Computed values

TiNiP (space group P-6m2) by LDA → volume 12.5 Å3/atom